| Compound | Symmetry | Theory | Result |
|---|---|---|---|
| BiPO4 | P21/m | DFT (r2SCAN) | mean on site force constant (Bi) 183 N/m; mean on site force constant (P) 970 N/m; mean on site force constant (O) 315 N/m |
| SrAl2O4 | P63 | DFT (r2SCAN) | mean on site force constant (Sr) 103 N/m; mean on site force constant (Al) 475 N/m; mean on site force constant (O) 272 N/m |
| orthorhombic Ba1 F4 Mn1 | Cmc21, orthorhombic | r²SCAN+U | mean on site force constant (Ba) 102 N/m; mean on site force constant (Mn) 175 N/m; mean on site force constant (F) 76 N/m |
| rhombohedral B2 Cr1 In1 O6 | R-3, rhombohedral | r²SCAN+U | mean on site force constant (In) 253 N/m; mean on site force constant (Cr) 371 N/m; mean on site force constant (B) 619 N/m; mean on site force constant (O) 353 N/m |